Calculated properties

When Ni on Ti's site in tetragonal BaTiO3 in P4mm is calculated with DD-RSH-CAM (remark: the perfect host is probably unstable at 0 K; this charge state isn't settled), the d_NN(Ni–O) at q = 0 is 2.05 Å, the distance of the Ni atom from the lattice site, charge 0 is 0.23 Å, the d_NN(Ni–O) at q = -1 is 2.05 Å, the distance of the Ni atom from the lattice site, charge -1 is 0.11 Å, the d_NN(Ni–O) at q = -2 is 2.10 Å and the distance of the Ni atom from the lattice site, charge -2 is 0.09 Å.
We ran HSE06 on Ni on Zr's site in monoclinic ZrO2 in P21/c and found that its d_NN(Ni–O) at q = +2 is 1.85 Å, its distance of the Ni atom from the lattice site, charge +2 is 0.44 Å, its d_NN(Ni–O) at q = +1 is 1.86 Å, its distance of the Ni atom from the lattice site, charge +1 is 0.42 Å, its d_NN(Ni–O) at q = -1 is 1.86 Å and its distance of the Ni atom from the lattice site, charge -1 is 0.34 Å.
When the point defect Ni(Ga) in corundum-type Ga2O3 is calculated with HSE06, the d_NN(Ni–O) at q = 0 is 1.91 Å, the distance of the Ni atom from the lattice site, charge 0 is 0.12 Å, the d_NN(Ni–O) at q = -1 is 2.01 Å and the distance of the Ni atom from the lattice site, charge -1 is 0.03 Å.